Calculations on orthorhombic VAgCs2Te4 (space group Fddd, No. 70) with r2SCAN+rVV10 yield a volume per atom of 38.9 Å³/atom.

Calculations on trigonal Zr2AsO2 (space group P-3m1, No. 164) with r2SCAN yield a volume per atom of 14.9 Å³/atom.